First-principles data

Calculations on a ScPdSb(110) (F4̄3m)/La₂O₂Te(103) (I4/mmm) junction with r2SCAN+rVV10 yield a work of separation of 1.02 J/m², a shortest distance across of 2.01 Å and an interface dipole of 1.08 eV. Calculations on a CuInS₂(110) (I4̄2d)/Bi₂Al₄O₉(010) (Pbam) junction with r2SCAN+rVV10 yield a work of separation of 0.42 J/m², a shortest distance across of 2.11 Å and an interface dipole of 1.32 eV. Calculations on a Ca₃AsN(100) (Pnma)/BaTiO₃(110) (P4mm) junction with r2SCAN+rVV10 yield a work of separation of 1.24 J/m², a shortest distance across of 2.22 Å and an interface dipole of -1.26 eV. With r2SCAN+rVV10, we obtain for a Te₃SeO₈(001) (P1̄)/TlSbTe₂(101̄4) (R3̄m) junction a work of separation of 0.28 J/m², a shortest distance across of 3.28 Å and an interface dipole of 0.00 eV.